DFT results

| Compound | System | Method | Remark | Result |
|---|---|---|---|---|
| N-bound MoO2Br fragment from the reaction of MoO2Br2 with surface N-H (byproduct HBr) on amorphous Si3N4 having 4.3 NH2 and 4.3 NH per nm² | reaction MoO2Br* + H2 → MoHOBr(OH)*, supercell area of 1.16 nm² | optB88-vdW//r2SCAN+rVV10 | not checked against measurements; a lower path may exist; its edge-sharing tetrahedra may be unusually reactive; one patch of a glass that a learned potential made; the precursor's own reaction is doubtful; the slab has a lower form | activation barrier (from the adsorbed state) 2.03 eV; transition-state energy (relative to the separated reactants) 1.90 eV |
| Ta-N bond breaking by aqueous HF etchant on surface-oxidized Ta nitride (surface cluster model TaO(OH)2-NHTaO(OH)2) | 3 extra explicit H2O, [etchant] = 1 M, incoming ligand coordinates to the metal first | LC-ωPBE-D3(BJ)/SMD//B3LYP-D4 | this method missed its lab check; B3LYP-D4 and ωB97M-V disagree, so the saddle may be misplaced; a lower path may exist; the metal has fewer neighbors than in many solids, so may react far more easily than its film; the metal may hold too few waters; ωB97M-V's barriers on metals are below measured ones; forms with a further bridge, which can be much lower, were left out | Gibbs energy barrier at 25 °C (largest rise from the reactants or any minimum reached first) 154.6 kJ/mol; log10 of the Eyring rate per bond in s⁻¹ (25 °C, 1 mol/L of etchant) -14.3 |